Calculated properties

Os₂AlSi (Fm-3m) was studied in DFT (LDA), where its TDDFT reflectance at 58.4 nm equals 37.5 %, its TDDFT reflectance at 30.4 nm equals 0.98 %, its inverse absorption coefficient α⁻¹ at 58.4 nm from time-dependent density functional theory equals 6.9 nm and its inverse absorption coefficient α⁻¹ at 30.4 nm from time-dependent density functional theory equals 31.6 nm.
Within DFT (LDA), RaVS3 (P63/mmc) is found to have a TDDFT reflectance at 58.4 nm of 23.1 %, a TDDFT reflectance at 30.4 nm of 0.19 %, an inverse absorption coefficient α⁻¹ at 58.4 nm from time-dependent density functional theory of 9.0 nm and an inverse absorption coefficient α⁻¹ at 30.4 nm from time-dependent density functional theory of 76.8 nm.
Ru₄Al₂SiB₂ (P4/mmm) was studied in DFT (r2SCAN), where its TDDFT reflectance at 58.4 nm equals 28.5 %, its TDDFT reflectance at 30.4 nm equals 1.15 %, its inverse absorption coefficient α⁻¹ at 58.4 nm from time-dependent density functional theory equals 7.1 nm and its inverse absorption coefficient α⁻¹ at 30.4 nm from time-dependent density functional theory equals 22.3 nm.
TcIr2 (Cmcm) was studied in DFT (r2SCAN), where its TDDFT reflectance at 58.4 nm equals 36.6 %, its TDDFT reflectance at 30.4 nm equals 1.33 %, its inverse absorption coefficient α⁻¹ at 58.4 nm from time-dependent density functional theory equals 3.5 nm and its inverse absorption coefficient α⁻¹ at 30.4 nm from time-dependent density functional theory equals 14.5 nm.
Within DFT (r2SCAN), W₃Re₂B₄C₃ (P3m1) is found to have a TDDFT reflectance at 58.4 nm of 44.4 %, a TDDFT reflectance at 30.4 nm of 0.62 % and an inverse absorption coefficient α⁻¹ at 30.4 nm from time-dependent density functional theory of 24.4 nm.
Within DFT (r2SCAN), Ba₃Al₄Si (P6₃mc) is found to have a TDDFT reflectance at 58.4 nm of 2.5 %, a TDDFT reflectance at 30.4 nm of 0.34 %, an inverse absorption coefficient α⁻¹ at 58.4 nm from time-dependent density functional theory of 16.7 nm and an inverse absorption coefficient α⁻¹ at 30.4 nm from time-dependent density functional theory of 96.7 nm.
Within DFT (r2SCAN), Li2MgGeS4 (Pmn21) is found to have a TDDFT reflectance at 58.4 nm of 5.1 %, a TDDFT reflectance at 30.4 nm of 0.12 %, an inverse absorption coefficient α⁻¹ at 58.4 nm from time-dependent density functional theory of 28.6 nm, an inverse absorption coefficient α⁻¹ at 30.4 nm from time-dependent density functional theory of 263.7 nm and an absorption length ratio L_abs(30.4 nm)/L_abs(58.4 nm) of 9.2.
LiCl (Pnma) was studied in DFT (r2SCAN), where its TDDFT reflectance at 58.4 nm equals 5.1 %, its TDDFT reflectance at 30.4 nm equals 0.16 %, its inverse absorption coefficient α⁻¹ at 58.4 nm from time-dependent density functional theory equals 15.6 nm, its inverse absorption coefficient α⁻¹ at 30.4 nm from time-dependent density functional theory equals 524.4 nm and its absorption length ratio L_abs(30.4 nm)/L_abs(58.4 nm) equals 33.6.
Within DFT (LDA), Cs₂NaAlBr₆ (Fm-3m) is found to have a TDDFT reflectance at 58.4 nm of 5.8 %, a TDDFT reflectance at 30.4 nm of 0.33 %, an inverse absorption coefficient α⁻¹ at 58.4 nm from time-dependent density functional theory of 17.0 nm, an inverse absorption coefficient α⁻¹ at 30.4 nm from time-dependent density functional theory of 96.5 nm and an absorption length ratio L_abs(30.4 nm)/L_abs(58.4 nm) of 5.7.
OsIr₃PtBe₃ (P4mm) was studied in DFT (r2SCAN), where its TDDFT reflectance at 58.4 nm equals 30.1 %, its TDDFT reflectance at 30.4 nm equals 1.59 %, its inverse absorption coefficient α⁻¹ at 58.4 nm from time-dependent density functional theory equals 5.0 nm and its inverse absorption coefficient α⁻¹ at 30.4 nm from time-dependent density functional theory equals 16.5 nm.
Within DFT (LDA), β-silicon carbide is found to have a TDDFT reflectance at 58.4 nm of 37.5 %, a TDDFT reflectance at 30.4 nm of 0.69 %, an inverse absorption coefficient α⁻¹ at 58.4 nm from time-dependent density functional theory of 11.8 nm and an inverse absorption coefficient α⁻¹ at 30.4 nm from time-dependent density functional theory of 53.9 nm.
Within DFT (r2SCAN), WPt₂ (Immm) is found to have a TDDFT reflectance at 58.4 nm of 29.8 %, a TDDFT reflectance at 30.4 nm of 1.41 %, an inverse absorption coefficient α⁻¹ at 58.4 nm from time-dependent density functional theory of 4.0 nm and an inverse absorption coefficient α⁻¹ at 30.4 nm from time-dependent density functional theory of 11.0 nm.